r²SCAN with HSE06 band edges run on monoclinic Ge1 O6 Ta2 (Cc), arsenic substitutional on germanium (As_Ge), defect formation energy minimized over growth conditions finished: charge-state +1 formation energy (EF at the VB maximum) = -0.88 eV, charge-state 0 formation energy (EF at the VB maximum) = 2.04 eV, charge-state -1 formation energy (EF at the VB maximum) = 5.02 eV
r²SCAN with HSE06 band edges run on trigonal Mg2 O3 Zn1 (P-3m1), aluminum substitutional on zinc (Al_Zn), defect formation energy minimized over growth conditions finished: charge-state +1 formation energy (EF at the VB maximum) = -2.73 eV, charge-state 0 formation energy (EF at the VB maximum) = 2.21 eV